Calculated properties

When BaZrO3 perovskite (2 Ga_Zr + 1 O vacancy per 8 f.u.) (most stable configuration found, relaxed to zero stress, Amm2 symmetry) is calculated with r2SCAN+rVV10 (remark: not checked against measurements; its symmetry isn't settled), the average bond length dav of Ba is 2.931 Å, the shortest bond distance involving barium is 2.862 Å, the effective number of nearest neighbors around Ba is 11.4, the maximum Ba displacement from the ideal position is 0.05 Å, the average bond length dav of Zr is 2.090 Å and the shortest bond distance involving zirconium is 2.056 Å.